WTiO4 in Pmmm, -1.5% biaxial strain in the (100) plane by PET-OMAD-S (machine-learned potential) -> average volume per atom 10.6 Å^3/atom
NaGe<sub>5</sub> in P-42<sub>1</sub>m, no. 113, uniaxial strain ε = -1% along [110] by DFT-PBEsol -> average volume per atom 20.3 Å^3/atom